With PBE0-D3(BJ) on r²SCAN+rVV10 geometries, we obtain for the reaction Si-O + H2O → Si-OH + H-O of one molecule with one Si-O bond in densified amorphous SiO2 (at one 1.64 Å bond picked for a low product, with the attacked Si bonded to 4 O, and the leaving O to 2 Si at an angle of 123° to the bond) (remark: the glass is a bond-switching model) a calculated E_g(Γ) before the molecule arrives of 8.34 eV, a calculated Γ-point electronic gap of the cell in the initial state (molecule in place, not yet reacted) of 7.93 eV, a calculated zone-center band gap of the transition-state supercell of 8.03 eV and a calculated supercell band gap at Γ in the product state of 8.22 eV.
Calculations on the reaction Zr-O + HCl → Zr-Cl + H-O of one molecule with one Zr-O bond in amorphous phase of ZrO2 (attack at the Zr of one ZrO7 unit, 2.05 Å bond taken as typical, leaving O shared by 3 Zr at 98° and 140° to this bond) with PBE0-D3(BJ) on r²SCAN+rVV10 geometries (remark: a learned potential made the glass; the molecule falls apart with no barrier; the attacked bond doesn't fully break) yield a calculated supercell band gap at Γ in the product state of 5.45 eV.
With PBE0-D3(BJ) on r²SCAN+rVV10 geometries, we obtain for the reaction Si-N + NH3 → Si-NH2 + H-N of one molecule with one Si-N bond in amorphous Si52N56H16 (a model of Si-rich SiN:H at 13 at.% H concentration) (local geometry of one bond chosen for a low-lying saddle point: length 1.78 Å, target Si attached to 3 N and 1 Si, departing N attached to 3 Si at 103° and 113° relative to the bond) (remark: the glass is a bond-switching model) a calculated E_g(Γ) before the molecule arrives of 3.99 eV, a calculated Γ-point electronic gap of the cell in the initial state (molecule in place, not yet reacted) of 3.95 eV, a calculated zone-center band gap of the transition-state supercell of 3.95 eV and a calculated supercell band gap at Γ in the product state of 3.95 eV.
With PBE0-D3(BJ) on r²SCAN+rVV10 geometries, we obtain for the reaction Si-C + H2O → Si-OH + H-C of one molecule with one Si-C bond in non-crystalline silicon oxycarbide containing 9 atom % C but no H (simulation cell Si42C10O64) (cleavage of one 1.94 Å bond chosen for a low-lying transition state, between an attacked Si bonded to 3 O and 1 C and a leaving C bonded to 4 Si at 106°, 110° and 114° to the cleaved bond) (remark: the glass is a bond-switching model) a calculated E_g(Γ) before the molecule arrives of 7.16 eV, a calculated Γ-point electronic gap of the cell in the initial state (molecule in place, not yet reacted) of 7.22 eV, a calculated zone-center band gap of the transition-state supercell of 5.77 eV and a calculated supercell band gap at Γ in the product state of 7.32 eV.
Calculations on the reaction Si-C + H2 → Si-H + H-C of one molecule with one Si-C bond in a-SiCN:H (39 at.% H, Si36N22C28H54) (for one 1.92 Å Si–C bond selected for low transition-state energy, attacked Si coordinated by 2 N and 2 C, leaving C by 1 H and 3 Si, at 93°, 102° and 146° to the breaking bond) with PBE0-D3(BJ) on r²SCAN+rVV10 geometries (remark: the glass is a bond-switching model) yield a calculated E_g(Γ) before the molecule arrives of 5.49 eV, a calculated Γ-point electronic gap of the cell in the initial state (molecule in place, not yet reacted) of 5.59 eV, a calculated zone-center band gap of the transition-state supercell of 5.41 eV and a calculated supercell band gap at Γ in the product state of 5.45 eV.
Calculations on the reaction Al-O + HCl → Al-Cl + H-O of one molecule with one Al-O bond in amorphous phase of Al2O3 (single 1.77 Å bond picked for low TS energy, attacked Al 4-fold coordinated by O, leaving O 3-fold coordinated by Al with its other bonds at 91° and 138° to this one) with PBE0-D3(BJ) on r²SCAN+rVV10 geometries (remark: a learned potential made the glass) yield a calculated E_g(Γ) before the molecule arrives of 6.23 eV and a calculated Γ-point electronic gap of the cell in the initial state (molecule in place, not yet reacted) of 6.29 eV.
Calculations on the reaction Si-O + H2O → Si-OH + H-O of one molecule with one Si-O bond in phosphosilicate glass (PSG) with P:Si = 1:8 (Si32P4O74 model) (at one 1.65 Å bond selected for low product energy, attacked Si coordinated by 4 O, leaving O by 1 P and 1 Si, Si–O–P angle 130°) with r²SCAN+rVV10 (remark: the glass is a bond-switching model) yield a calculated E_g(Γ) before the molecule arrives of 5.85 eV, a calculated Γ-point electronic gap of the cell in the initial state (molecule in place, not yet reacted) of 5.15 eV, a calculated zone-center band gap of the transition-state supercell of 4.87 eV and a calculated supercell band gap at Γ in the product state of 5.58 eV.
With PBE0-D3(BJ) on r²SCAN+rVV10 geometries, we obtain for the reaction Si-CH3 + NH3 → Si-NH2 + CH4 of one molecule with one Si-CH3 bond in hydrogenated amorphous SiC with 42 atomic percent hydrogen (simulated as Si40C44H60) (one representative site: d(Si–C) = 1.88 Å, attacked Si neighbors 4 C, leaving C neighbors 3 H + 1 Si, ∠Si–C–X = 106°, 108°, 120° from this bond) (remark: the glass is a bond-switching model) a calculated E_g(Γ) before the molecule arrives of 4.47 eV, a calculated Γ-point electronic gap of the cell in the initial state (molecule in place, not yet reacted) of 4.45 eV, a calculated zone-center band gap of the transition-state supercell of 4.23 eV and a calculated supercell band gap at Γ in the product state of 4.46 eV.